Q: What does PBE0-D3(BJ)/SMD//B3LYP-D4 with no outer waters give for the aqueous conversion of [Sb(H3SiO4)2(OH)(H2O)] (seesaw, singlet, ligand bound by 2 O, protonated at O ×6) to [Sb(H3SiO4)2(OH)(H2O)2] (square pyramidal, singlet, ligand bound by 2 O, protonated at O ×6) (balanced by liquid water; ligand, in any protonation state: silicate) (remark: not checked against measurements)?
A: The standard Gibbs free energy change at 25 °C is 16.7 kJ mol⁻¹.

Q: What does r²SCAN give for an O atom (bonded to 2 Ga and 1 Zn at 1.85 to 1.93 Å) in a-Ga-Zn-O (cation ratio Ga:Zn = 2:1) (defect-free, quenched sample 8) (remark: such values missed their lab check; a learned potential made the glass)?
A: The ¹⁷O NMR quadrupolar coupling parameter C_Q is 5.38 MHz and the quadrupole asymmetry parameter η is 0.62.

Q: What does LAK ΔSCF on r²SCAN geometries give for the metal atom (of those within 4 Å) whose 1s level changes most at interstitial H (charge +1) in amorphous In-Zn oxide (In:Zn = 5:1) (remark: not checked against measurements; a learned potential made the glass; without the cell's charged background, about 0.2 eV higher per unit of positive charge; some sites include a lasting rearrangement of the glass)?
A: The mean Zn 2p core-level binding-energy shift over 7 Zn sites (relative to the Zn mean in the defect-free film) is 0.19 eV, the minimum Zn 2p core-level binding-energy shift over 7 Zn sites (relative to the Zn mean in the defect-free film) is -0.37 eV and the E_b(Zn 2p, highest of 7 Zn sites) − E_b(Zn 2p, defect-free film mean) is 0.58 eV.

Q: What does r²SCAN+rVV10 give for the removal of one surface atom as SiF4(g) on F-adsorbed Si(111) (θ = 7.8 F/nm², clean starting surface: 2×2 with adatoms and rest atoms) (1.53 nm² cell) (remark: not checked against measurements; a rebuilt layer, which a real surface needn't reach; an upper bound)?
A: The removal energy of the most easily removed site found, with surface species providing any ligands is 1.90 eV.

Q: What does optB88-vdW//rev-vdW-DF2 give for the reaction NiCp(NO)* → Ni(Cp)* + NO* on Ni-terminated δ-Ni2Si(100) (axes b < a < c) precovered with 7.6 H per nm² (1.05 nm² cell) (remark: the same calculation in rev-vdW-DF2 missed its lab check on clean surfaces' barriers; the layer rearranges into a higher form than its reference, and a lower one may exist)?
A: The reaction barrier measured from the adsorbed reactant is 0.58 eV, the transition-state level on the energy profile, with the gas-phase reactant as zero is -1.83 eV and the ΔE_a,app (covered − clean), with gas-phase reference states is 0.44 eV.

Task: estimate the r²SCAN result for a Zn atom (bonded to 5 O; to 4 O without the defect; 2.38 Å from the defect) at interstitial H (charge -1; as a hydroxyl; nearest metals Zn at 2.2 Å, Zn at 2.4 Å, Zn at 2.4 Å, Zn at 2.4 Å and Zn at 2.7 Å) in a-Ga-Zn-O (cation ratio Ga:Zn = 1:2) (remark: such values missed their lab check; a learned potential made the glass; metals trap two of the electrons, and in HSE06 such forms are almost never as stable as charge +1; includes a lasting rearrangement of the glass).
Answer: ⁶⁷Zn NMR quadrupolar coupling parameter C_Q 15.2 MHz and quadrupole asymmetry parameter η 0.33

Q: What does PBEsol ΔSCF on r²SCAN+rVV10 geometries give for an O atom (in C6O6W; bonded to C, and to 2 Hf of the surface) of reacted W(CO)6 (turned into C6H2NO6W (with NH2 from the slab, on Hf)) on aminated monoclinic HfO2(001), with 3.8 bridging NH2 and 3.8 bridging OH per nm² (coverage 0.95 per nm²) (remark: its lab check passed, but had no case like this; the surface is metastable, as it has a lower form; other products may be lower)?
A: The O 1s binding energy (referenced to the vacuum level of the adsorbate-free surface, calibrated to one measured line) is 536.39 eV and the O 1s BE shift from the substrate signal is 1.58 eV.

Q: What does LC-ωPBE-D3(BJ)/SMD//B3LYP-D4 give for Si-N cleavage at SiF2-NH in the silicon nitride ring model SiF2NH(SiH2NH) by HF + H3O⁺ (aq) (3 further explicit waters, etchant at 1 mol/L, its parts already together, associative path) (remark: this method missed its lab check)?
A: The Gibbs free energy of the reactant complex relative to the separated reactants at 25 °C is 29.8 kJ mol⁻¹, the G(first intermediate, adduct) − G(separated reactants) at 25 °C is -80.7 kJ mol⁻¹, the Gibbs free energy of the second intermediate (adduct) relative to the separated reactants at 25 °C is -79.2 kJ mol⁻¹ and the free energy of the product complex with respect to the isolated reactants at 25 °C is -138.8 kJ mol⁻¹.

Task: estimate the RPBE//rev-vdW-DF2 result for Ta(NH3)I5* → Ta(NH2)(HI)I4* on the N-terminated ε-TaN(10-11) surface (remark: this method puts whole depositions too far uphill).
Answer: reaction energy at infinite separation of the adsorbed species 1.37 eV

Task: estimate the r²SCAN result for an In atom (bonded to 6 O; 3.48 Å from the defect) at interstitial H (charge +1; as a hydroxyl; nearest metals Ga at 2.4 Å, Ga at 2.5 Å, Ga at 2.7 Å, Ga at 2.7 Å and In at 3.5 Å) in a-In-Ga-O (cation ratio In:Ga = 1:5) (remark: such values missed their lab check, which had only other elements; a learned potential made the glass; includes a lasting rearrangement of the glass).
Answer: nuclear quadrupole interaction constant C_Q(¹¹⁵In) -174 MHz and quadrupole asymmetry parameter η 0.75

Q: What does ωB97M-V/C-PCM//B3LYP-D4 give for the aqueous oxidation of the Si-H bond of Si(OH)3-H by H2O2 with HF (3 further explicit waters, etchant at 1 mol/L, its parts already together, multistep oxidation) (remark: this method missed its lab check)?
A: The Gibbs free energy of the reactant complex relative to the separated reactants at 25 °C is 28.3 kJ mol⁻¹, the Gibbs free energy of the first transition state (Si-O bond formation and H transfer) relative to the separated reactants at 25 °C is 65.8 kJ mol⁻¹, the ΔG of the adduct intermediate with respect to the separate reactants at 25 °C is 64.8 kJ mol⁻¹, the ΔG(25 °C) for separated reactants → TS2 (Si–H and O–O cleavage with H–O formation and H transfer) is 118.8 kJ mol⁻¹ and the free energy of the product complex with respect to the isolated reactants at 25 °C is -466.4 kJ mol⁻¹.

Q: What does RPBE at r²SCAN's lattice give for a pair made of a substitutional B impurity at the Ga site and a substitutional Mg impurity at the Ga site in zinc blende GaAs [No. 216] (charge -1, Cs symmetry, local vibrational mode: the highest of 6)?
A: The harmonic mode frequency ω (64-site supercell, Brillouin zone sampled at one point) is 555 cm^-1.

Q: What does ωB97M-V/SMD//B3LYP-D4 give for H3PO4-mediated Si–O bond scission in aqueous Si(OH)3-OTi(OH)3 (a molecular model of titanium silicate) (3 further explicit waters, etchant at 1 mol/L, associative path) (remark: this method missed its lab check; the change with temperature is unreliable; the metal has fewer neighbors than in many solids, so may react far more easily than its film; the metal may hold too few waters; forms with a further bridge, which can be much lower, were left out)?
A: The largest free energy barrier at 80 °C measured from the reactants or any preceding minimum is 58.6 kJ mol⁻¹, the log10 k (Eyring, per bond, k in s⁻¹, 80 °C, 1 M etchant) is 4.2, the largest free energy barrier at 160 °C measured from the reactants or any preceding minimum is 69.2 kJ mol⁻¹ and the log10 k (Eyring, per bond, k in s⁻¹, 160 °C, 1 M etchant) is 4.6.

Task: estimate the r²SCAN-D4//ωB97X-D3(BJ) result for the product complex of the gas-phase ligand exchange Mo(CH2CHCH2)Cp(CO)2 + SiH2Cl2 → MoHCp(CO)2 + SiHCl2CH2CHCH2 (singlet) (remark: not checked against measurements).
Answer: ΔH_298 with respect to the isolated reactants -31.4 kJ mol⁻¹

Task: estimate the RPBE//rev-vdW-DF2 result for the surface reaction SiH2OC(CF3)(CHC(CF3)(O))(ads) → hfac(ads) + SiH2(ads) on Ir(100) (hfac: hexafluoroacetylacetonate) (remark: the saddle is mainly another motion than the bond's breaking; further bonds break past the saddle).
Answer: reaction barrier measured from the adsorbed reactant 0.39 eV

Task: estimate the r²SCAN-D4/SMD//B3LYP-D4 result for the Ga-O bond-breaking step in the aqueous HF etching of In, Ga, Zn or Sn oxide (e.g. IGZO or ITO, modeled by the Ga(OH)2(H2O)-OSn(OH)3 cluster) (3 further explicit waters, etchant at 1 mol/L, a path on which the metal first binds the new group) (remark: this method missed its lab check; the metal has fewer neighbors than in many solids, so may react far more easily than its film; the metal may hold too few waters; ωB97M-V's barriers on metals are below measured ones; forms with a further bridge, which can be much lower, were left out).
Answer: largest free energy barrier at 25 °C measured from the reactants or any preceding minimum 32.9 kJ mol⁻¹ and log10 k (Eyring, per bond, k in s⁻¹, 25 °C, 1 M etchant) 7.0